First-principles data

## orthorhombic Cd2Ge2AsP3 in P2221, orthorhombic
G0W0@r2SCAN, with spin-orbit coupling where it matters, at 300 K results
DOS mass of holes mdh from G0W0 quasiparticle bands: 0.30 mₑ

## Dy2PS in R-3m
r2SCAN, from the optical spectrum results
Drude plasma energy ħω_p: 5.34 eV

## Re3H in R-3c
Meep, on r2SCAN results
wire-grid polarizer extinction ratio at 248 nm: 35.7 dB
wire-grid polarizer transmittance at 248 nm: 54 %

## orthorhombic CaIn4Pb5 (010) in Cmmm, orthorhombic
r²SCAN results
electron work function: 3.80 eV

## trigonal DyLuZn2Ga2 in P3m1, trigonal
r²SCAN results
bulk elastic modulus: 85 GPa

## Li4CuZnGe2 in P-4m2, (101) surface
r2SCAN+rVV10 results
γ_surf: 0.91 J/m²

## La2AgSi3 in P-6m2
PBEsol with the coupling to phonons results
γ: 17.47 mJ/(mol K²)

## cubic Ag6Ge4Si6P12S in I-43m, cubic
r²SCAN results
shear modulus: 25 GPa
elastic modulus (E): 68 GPa

## cubic CuZn in P213, cubic
r²SCAN results
ρ_calc: 8.36 g/cm³
signed distance to the hull of all other phases (positive above): 62 meV per atom
crystal binding energy relative to isolated atoms: 2.73 eV/atom
density of states at the Fermi energy: 0.29 per eV per atom
experimental value: CuZn (zhanghengite, Pm-3m): density 8.32 g/cm³ (calculated from X-ray cell)

## cubic BeS2 in Pa-3, cubic, wavelength: 589
HSE06 with independent particles, at long wavelengths results
static refractive index (HSE06, independent-particle approximation): 2.74
static birefringence Δn (HSE06, IPA): 0.000

## cubic K2HfWO6 in Fm-3m, cubic
r2SCAN+rVV10 results
ρ_calc: 6.95 g/cm³
crystal binding energy relative to isolated atoms: 6.25 eV/atom

## cubic RbCrN2 in Fd-3m, cubic, spin-orbit: if heavy
anisotropic Eliashberg theory in r2SCAN results
anisotropic Eliashberg Tc (r2SCAN, with any spin-orbit correction): 3.4 K

## alpha-Ga4GeO8 in C2/m, temperature: 300
HSE results
κL,c (300 K, BTE, HSE06): 12.64 W/m-K
HSE06 isotope effect P = κ_pure/κ_nat − 1 on the lattice thermal conductivity at 300 K: 1.2 %

## cristobalite-like GeSe2 in I-42d
HSE06, on the structure from r2SCAN+rVV10, of the electrons alone, at long wavelengths results
Δn (HSE06): 0.072
refractive index n (HSE06): 2.555
experimental value: GeSe2 (phase not stated): refractive index 2.65 (at 589 nm, least principal value)

## Re2Os4Ir in P63/mmc
r²SCAN results
bulk elastic modulus: 414 GPa

## monoclinic ScAlBr4Cl2 in C2, monoclinic, temperature: 300
r2SCAN+rVV10 results
r2SCAN-BTE phonon thermal conductivity at 300 K, maximised over all directions: 3.08 W/m-K
isotope-pure κph at T = 300 K, averaged over directions (BTE, r2SCAN): 2.08 W/m-K
four-phonon scattering rate of heat-carrying phonons normalized to their total rate at 300 K (Boltzmann equation, r2SCAN functional): 10.8 %
phonon mean-free-path at a normalised accumulated thermal conductivity of 0.5 at 300 K (Peierls–Boltzmann equation, r²SCAN): 25.0 nm
κ_lat along the a axis at 300 K from the phonon Boltzmann equation in r2SCAN: 3.08 W/m-K
lattice thermal cond. κ_latt ∥ b (T = 300 K, r2SCAN, Boltzmann eq.): 2.51 W/m-K

## rhombohedral Na3TaSeS3 in R3c, rhombohedral
r2SCAN+rVV10 results
static dielectric constant κ: 9.1

## rhombohedral ScZr7Ru (2-1-13) in R3, rhombohedral
r²SCAN results
γ_surf: 1.63 J/m²

## monoclinic Pb2P3O10 in Cm, monoclinic
r2SCAN+rVV10, from the Fermi surface results
mean plasma frequency: 1.47 eV

## rhombohedral Hf3Mo in R-3m, rhombohedral
r²SCAN results
net spin moment: 0.00 μB per atom

## orthorhombic hafnium germanate in Cmmm, orthorhombic, temperature: 300, grain: 20
Boltzmann equation in PET-MAD, on a structure that the potential relaxed and DFT didn't results
mean LTC in 20 nm grains at 300 K from Boltzmann transport calculations using a machine-learned force field: 7.87 W/m-K

## orthorhombic K5NaNi4O8 in Amm2, orthorhombic
r2SCAN+U results
remark: the magnetic order is undecided
net spin moment: 0.11 μB per atom

## tetragonal KAuH3 in I4/mmm, tetragonal
r2SCAN+rVV10 results
mean atomic volume: 13.8 Å^3/atom

## CaSnSe2 in R-3m
HSE results
calculated VBM–CBM gap: 1.44 eV